Task: estimate the SCAN+rVV10 result for Na₂Cs₂PoTe (space group Imma).
Answer: calculated band gap 2.1 eV

Task: estimate the LDA result for MgLaY (space group I4mm).
Answer: density of states within about 0.4 eV of the Fermi level 1.184 states/eV per atom

Q: What does r²SCAN give for Na2YAgI2Br4 (space group P1) (remark: doubtful: the cell and its end members may not have kept one structure)?
A: The energy of mixing from Na2YAgI6 and Na2YAgBr6 in the R3 structure is 0.358 meV/atom.

Q: What does LDA give for NbZrHfTe₆ (space group P3m1)?
A: The volume is 27 Å³ per atom.